SeTeTlY (R3m, no. 160), V$_{\mathrm{Y}}$[0] defect, 28-atom cell
functional: r2SCAN meta-GGA
mean outward relaxation of the nearest neighbours around the defect: 0.114 angstrom
maximum atomic displacement in the host lattice: 0.826 angstrom

LaN$_2$OTa (Pmc2$_1$, no. 26), V$_{\mathrm{N}}$[0] defect (5-fold site), 40-atom cell
functional: r2SCAN meta-GGA
mean outward relaxation of the nearest neighbours around the defect: 0.083 angstrom
maximum atomic displacement in the host lattice: 0.276 angstrom

Au$_6$Ga$_2$Sr (C2/m, no. 12), V$_{\mathrm{Sr}}$[0] defect, 36-atom cell
functional: r2SCAN meta-GGA
mean outward relaxation of the nearest neighbours around the defect: -0.022 angstrom
maximum atomic displacement in the host lattice: 0.049 angstrom

HgIn$_4$Te$_3$ (P2/c, no. 13), V$_{\mathrm{In}}$[0] defect (next to 2 Hg and 4 Te), 32-atom cell
functional: r2SCAN meta-GGA
mean outward relaxation of the nearest neighbours around the defect: -0.014 angstrom
maximum atomic displacement in the host lattice: 0.221 angstrom

AgMg$_3$Pd$_{12}$ (P4/mmm, no. 123), V$_{\mathrm{Pd}}$[0] defect (site 2 of 5), 32-atom cell
functional: r2SCAN meta-GGA
mean outward relaxation of the nearest neighbours around the defect: -0.024 angstrom
maximum atomic displacement in the host lattice: 0.037 angstrom

MnNiSe$_2$ (P$\bar{3}$m1, no. 164), Se$_{\mathrm{Ni}}$[0] defect, 36-atom cell
functional: r2SCAN meta-GGA
mean outward relaxation of the nearest neighbours around the defect: 0.112 angstrom
maximum atomic displacement in the host lattice: 0.164 angstrom

HgTe$_2$Zn (Pna2$_1$, no. 33), Zn$_{\mathrm{Hg}}$[0] defect, 32-atom cell
functional: r2SCAN meta-GGA
mean outward relaxation of the nearest neighbours around the defect: -0.153 angstrom
maximum atomic displacement in the host lattice: 0.160 angstrom

AuCl$_3$Fr$_4$ (Cmmm, no. 65), V$_{\mathrm{Au}}$[0] defect, 32-atom cell
functional: r2SCAN meta-GGA
mean outward relaxation of the nearest neighbours around the defect: -0.004 angstrom
maximum atomic displacement in the host lattice: 0.007 angstrom